Simulation summary

| crystal | system | method | remark | result |
|---|---|---|---|---|
| bare (10-10) face of GaN | Si atom (in ClH2Si; bonded to 2 H and Cl, and to N of the surface) of reacted SiH2Cl2 (split into ClH2Si (on Ga and N) and Cl (on Ga)), coverage 1.01 per nm² | r²SCAN ΔSCF on r²SCAN+rVV10 geometries | not checked against measurements; other products may be lower | Si 2p3/2 core-level shift relative to Si bonded to 2 H and 2 Cl in gas-phase SiH2Cl2 -2.05 eV; initial-state term of the Si 2p3/2 BE shift against Si with bonds to 2 H and 2 Cl in SiH2Cl2 vapour -0.39 eV; Si 2p3/2 final-state shift with respect to Si bonded to 2 H and 2 Cl in the free SiH2Cl2 molecule -1.66 eV |
| bare alpha-Al2O3 (0001) | Si atom (in C2H6FSi; bonded to F and 2 C, and to O of the surface) of reacted SiMe3F (split into C2H6FSi (on Al and O) and CH3 (on Al)), coverage 0.73 per nm² | PBEsol ΔSCF on r²SCAN+rVV10 geometries | not checked against measurements; other products may be lower | core-level Si 2p3/2 binding-energy shift (relative to Si bonded to F and 3 C in gaseous SiMe3F) 0.53 eV |